Compound  Symmetry  Case  Functional  Remark  Result
tetragonal SnCu3 (1 0 0)  I4/mmm  5.7 Å thick layer  PET-MAD-S 1.6 (machine-learned potential)  -  surface energy 1.14 J/m2
tetragonal GaNi14Mo  P4/mmm  substitutional platinum on the nickel site (site 1 of 5), 1 of 28 replaced  r²SCAN  -  density of states within about 0.4 eV of the Fermi level 1.034 states/eV per atom; spin polarisation near the Fermi level -51.74 %; net spin moment of the cell 12.21 μB; largest spin moment on one atom 0.949 μB
BeHgS2  Pmn21  (010) surface, 7.6 Å film  LDA  -  electron affinity 4.36 eV
cubic InCu2  Fd-3m  -  PBEsol  doubtful  density of states within about 0.4 eV of the Fermi level 0.279 states/eV per atom
triclinic Re2SSe2Te  P-1  two-dimensional (2D) nanosheet, layer count 1  rVV10  -  calculated band gap 1.13 eV
trigonal Al5InP3Sb3  P3m1  neutral phosphorus antisite on the aluminum site (site 4 of 5), 48-atom supercell, referenced to the pure elements  PBEsol  doubtful  formation energy 1.63 eV
rhombohedral Sn4AgNi2  R-3m  substitutional platinum on the nickel site, 1 of 8 replaced  HISS  -  density of states within about 0.4 eV of the Fermi level 0.262 states/eV per atom
orthorhombic Zr2SSe3  Pmn21  two-dimensional (2D) nanosheet, 4L  r²SCAN+D3(BJ)  doubtful  electron affinity 5.19 eV
tetragonal GaZr4Si (1 0 1)  P4/mcc  6.2 Å thick layer  r²SCAN  -  mean distance to the nearest neighbour 2.750 Å; distance between the film's outermost nuclei 4.660 Å; shortest distance between two atoms 2.639 Å
tetragonal Sr2OTe  P4/nmm  substitutional bismuth on the tellurium site, 1 of 8 replaced  HSE06  doubtful: differences from other cells or methods may come from unequal k-meshes, smearings or other settings  largest spin moment on one atom 0.340 μB
tetragonal SnZnCs2Te4 (1 0 0)  I-42m  4.5 Å thick layer  LDA  doubtful: it includes the strain energy of another functional's geometry  surface energy 0.24 J/m2
tetragonal NiRh5  P4/mmm  -  SevenNet-l3i5 (machine-learned potential)  without LO-TO splitting  highest zone-center phonon frequency 294 cm-1